LaGa₃Al (space group I4mm); r²SCAN+SOC; average DOS within approximately ±0.4 eV of the Fermi level: 0.361 states/eV per atom
YMnPt₆ (space group P4/mmm); DFT (PBEsol); average DOS within approximately ±0.4 eV of the Fermi level: 0.749 states/eV per atom; spin polarization near EF: 17.53 %; largest single-site spin moment (m_max): 3.797 Bohr magnetons